Computed values

With binary-encounter-Bethe (BEB) theory on Hartree-Fock orbitals with an ωB97M-V threshold, we obtain for gaseous Mg(NH2) (name: amidomagnesium) (remark: not checked against measurements) a maximum total electron ionization cross section σ_max of 6.31 Å² and an energy of the electron-impact ionisation cross-section maximum of 54 eV.
With HSE06 ΔSCF on r2SCAN geometries, we obtain for a Zn atom (neighbours O at 1.91, 1.94, 1.96 and 2.32 Å; nearest metal Ga at 2.82 Å; 2.35 Å from the defect) at interstitial H (charge +1; as a hydroxyl; nearest metals Zn at 2.4 Å, Zn at 2.5 Å, Ga at 2.6 Å, Zn at 2.7 Å and In at 2.7 Å) in amorphous multicomponent oxide with In, Ga and Zn cations in a mole ratio of 1:3:2 (remark: not checked against measurements; a learned potential made the glass; without the cell's charged background, about 0.2 eV higher per unit of positive charge) a Zn 2p XPS binding energy shift vs. the mean over Zn atoms in the defect-free film of 0.68 eV.
Calculations on a C atom (bonded to 3 F, and to Rh of the surface) of intact adsorbed CF3 on clean Rh(111) (coverage 1.01 per nm²) with PBEsol ΔSCF on r2SCAN+rVV10 geometries (remark: not checked against measurements) yield a work-function-corrected C 1s binding energy shift vs. C with 4 bonded H neighbours in CH4 vapour (Φ of the adsorbate-free surface added) of 3.62 eV.
Calculations on boron at the coincidence-lattice interface of ruthenium (0001) with the titanium-terminated (111) face of TiN (one solute atom per 1.01 nm², matched at 16:13 surface cells, rotated by 13.9°, TiN strained by 0.3% and 0.3%) with GGA-PBEsol (remark: not checked against measurements; an idealized interface, with no sites tried inside the TiN) yield an E_seg at the most stable segregation site, relative to an interstitial site in bulk Ru (negative if bound) of -1.15 eV.
Calculations on the Ag_Zr defect in orthorhombic zirconium oxide in Pca21, no. 29 with r²SCAN yield a nearest-neighbour Ag–O distance, charge state +1 of 2.03 angstrom, an off-center displacement of Ag (charge state +1) of 0.30 angstrom, a nearest-neighbour Ag–O distance, charge state 0 of 2.03 angstrom, an off-center displacement of Ag (charge state 0) of 0.26 angstrom, a nearest-neighbour Ag–O distance, charge state -3 of 2.19 angstrom and an off-center displacement of Ag (charge state -3) of 0.12 angstrom.
With r2SCAN+rVV10, we obtain for a freestanding (110)-oriented film of rocksalt ZnO (Fm-3m, 16 cation layers thick) (bare) (remark: not checked against measurements) an ECN of cation layer 7 from each surface, averaged over the two sides of 6.0 and an ECN of cation layer 8 from each surface, averaged over the two sides of 6.0.
Calculations on the reaction Al(CH3)* → Al* + CH3* on Al/Sc-terminated Al3Sc(111) with harmonic transition-state theory on r2SCAN+rVV10//rev-vdW-DF2 (remark: the same calculation in rev-vdW-DF2 missed its lab check on barriers; a stray imaginary mode, so a lower structure may lie near) yield a log10 of the rate constant of the forward reaction in s⁻¹ at 200 °C of -0.7, a log10 of the rate constant of the forward reaction in s⁻¹ at 300 °C of 1.8, a log10 of the rate constant of the forward reaction in s⁻¹ at 400 °C of 3.5 and a log10(k_rev/s⁻¹) at 300 °C, per site at unit coverages of 5.3.
With r²SCAN, we obtain for an O atom (of a hydroxyl; neighbours Ga at 2.09 Å (which has 5 O), In at 2.11 Å (5 O), Zn at 2.23 Å (5 O); H at 0.991 Å; 0.99 Å from the defect) at interstitial H (charge +1; as a hydroxyl; nearest metals In at 2.5 Å, Ga at 2.6 Å, Ga at 2.7 Å, Zn at 2.7 Å and In at 3.0 Å) in glassy InGaZnO4 (remark: not checked against measurements; a learned potential made the glass; without the cell's charged background, about 0.2 eV higher per unit of positive charge; with the core hole its sign may differ) a ΔE_B(O 1s, initial state) with respect to the pristine-film O average of 0.90 eV and a ΔE_B(O 1s, initial state) with respect to the same site in the defect-free cell of 1.56 eV.
With B2GP-PLYP-D3(BJ)//ωB97X-D3(BJ), we obtain for the gas-phase dissociation HfCl3(OtBu) → HfCl2(OtBu) + Cl (remark: not checked against measurements) a bond dissociation energy at 0 K of 5.35 eV.
Calculations on the reaction [C5H13O2Si]* + Mo(cht)(CO)3 → [C5H13O2Si]Mo(cht)(CO)2* + CO (Mo(cht)(CO)3 = tricarbonyl(cycloheptatriene)molybdenum) at a full inhibitor layer of trimethoxy(propyl)silane (bound by Si(nPr)(OMe)3 + H* → SiC5H13O2* + CH4O; 2.8 per nm²), less one molecule per cell, on amorphous SiO2 with 4.1×10¹⁴ OH/cm² (1.45 nm² cell, gas at 10 Pa) with transition-state theory on HSE06-D3(BJ)//r2SCAN+rVV10 (remark: not checked against measurements; from a constrained structure, not a true saddle; one patch of a glass that a learned potential made; the constraint may raise the top; the slab has a lower form; with estimated vibrations) yield a log10 of the forward rate constant from the adsorbed state (s⁻¹) at 250 °C of -8.2.
Calculations on gaseous OsOF (name: fluorooxoosmium) with ωB97M-V//ωB97X-D3(BJ) (remark: not checked against measurements; a ground state's spin is unsure; spin-contaminated) yield an adiabatic ionization energy of 9.62 eV.
With r2SCAN ΔSCF on r2SCAN+rVV10 geometries, we obtain for an O atom (bonded to C and Si) of intact adsorbed SiPh(OMe)3 on hydroxylated monoclinic HfO2(-111) surface (2.3 terminal OH/nm², 2.3 bridging OH/nm²) (coverage 0.76 per nm²) (remark: not checked against measurements) a core-level O 1s binding-energy shift (relative to O bonded to C and Si in gaseous SiPh(OMe)3) of -1.25 eV, an initial-state part of the O 1s shift (relative to O bonded to C and Si in gaseous SiPh(OMe)3) of -0.20 eV and a final-state (screening) part of the O 1s shift (relative to O bonded to C and Si in gaseous SiPh(OMe)3) of -1.05 eV.
Calculations on the gas-phase reaction Y(iPr-fmd)3 + NH3 → Y(NH2)(iPr-fmd)2 + HiPr-fmd (iPr-fmd: N,N'-diisopropylformamidinato) with transition-state theory on ωB97M-V//PBE0-D3(BJ) (remark: not checked against measurements; the saddle lies below the separated products; the barrier from the reactants' complex may be much higher) yield a decadic logarithm of the rate per molecule (s⁻¹) at T = 200 °C with 100 Pa of the co-reactant of -2.4, a decadic logarithm of the rate per molecule (s⁻¹) at T = 300 °C with 100 Pa of the co-reactant of 0.1 and a decadic logarithm of the rate per molecule (s⁻¹) at T = 400 °C with 100 Pa of the co-reactant of 1.9.
Calculations on a Ge atom (bonded to 1 O at 1.79 Å and 3 Ge at 2.45 to 2.46 Å; 0.9 Å into the Ge from the interface) in a stack of GeO2 on Ge(110) with PBEsol ΔSCF on HSE06 geometries (remark: atoms' shifts narrowly missed their lab check; one small model of the interface) yield a germanium 2p binding energy minus its average over the interior of the Ge layer of 0.34 eV, an initial-state component of the Ge 2p chemical shift from the mean peak position inside the germanium of 0.03 eV and a final-state contribution to the Ge 2p core-level shift relative to the mean line inside the germanium of 0.31 eV.
With r2SCAN + T-matrix and Boltzmann transport, we obtain for the Bi_Ge defect in diamond-cubic germanium (charge +1, no free-carrier scattering, 1e20 defects/cm³, 300 K, relaxation-time approximation) (remark: this method missed its lab check on dopants that give free carriers) a phonon frequency at 50% cumulative lattice thermal conductivity of 1.1 THz and a cutoff phonon mean free path for 50% accumulation of κ_lat of 520 nm.
With r²SCAN, we obtain for MoSi2 in I4/mmm (C11b structure, in tension along [001], other stresses relaxed) a Mo-Si bond length (most elongated bond of this type) under a tensile strain of 0% of 2.621 angstrom, a Mo-Si bond length (most elongated bond of this type) under a tensile strain of 1% of 2.649 angstrom, a Mo-Si bond length (most elongated bond of this type) under a tensile strain of 2.5% of 2.691 angstrom, a Mo-Si bond length (most elongated bond of this type) under a tensile strain of 5% of 2.764 angstrom and a Mo-Si bond length (most elongated bond of this type) under a tensile strain of 7.5% of 2.841 angstrom.